DFT (PBEsol) gives Ru₄MnV₅ in P4/mmm a bulk modulus of 274 GPa.
PET-OMat-S (machine-learned potential) gives Au₂MnMg in Fm3̄m a bulk modulus of 96 GPa.
EAM (force field) predicts that Ta2Mo3 in R-3m has a bulk modulus of 231 GPa.
r2SCAN meta-GGA predicts that Co₃Zr₂Hf in P3̄m1 (remark: doubtful) has a bulk modulus of 139 GPa.